DFT results

Task: estimate the WC result for LaCrAs₂ in R3̄m.
Answer: net magnetic moment μ 0.72 μB/atom

Q: What does DFT-r2SCAN give for GdY₂Zn₆Al₆ in Fmmm?
A: The net magnetic moment μ is 0.48 μB/atom.